Computed values

Calculations on TiRuNiAl (P4mm) with PET-OMat-S (machine-learned potential) yield a Voigt–Reuss–Hill shear modulus of 87.90 GPa, a Young's modulus E in the Hill approximation of 226.3 GPa, an elastic stiffness constant C11 of 289.2 GPa, an elastic stiffness constant C12 of 126.9 GPa, an elastic stiffness constant C13 of 114.3 GPa and an elastic stiffness constant C33 of 308.9 GPa.
With SevenNet-l3i5 (machine-learned potential), we obtain for ordered KCl₀.₂Br₀.₈ (I4/mmm) (remark: without LO-TO splitting) a highest optical phonon frequency at Γ of 148 1/cm.
With PET-OMat-S (machine-learned potential), we obtain for Ca₂NiMoO₆ (Fm-3m) an incompressibility of 142 GPa.
With PET-OMat-S (machine-learned potential), we obtain for Y2ScGaN4 (R-3m) (remark: without LO-TO splitting) a highest optical phonon frequency at Γ of 592 1/cm.
With r2SCAN meta-GGA, we obtain for Ag2MgHgAs2S6 (P1) (+1.5% uniaxial strain along [100]) a volume per atom of 22.4 Å³ per atom.
With DFT (PBEsol), we obtain for In₂Al₅P₇ (I-4m2) a theoretical E_gap of 1.31 eV.
Calculations on ZnIn₂SnO₆ (P-6m2) with DFT (PBEsol) (remark: doubtful: it includes the strain energy of another functional's geometry) yield a ΔHf of -1.44 eV per atom.
Calculations on AgIn₅Se₈ (F-43m) with r2SCAN meta-GGA yield a ΔHf of -0.64 eV per atom.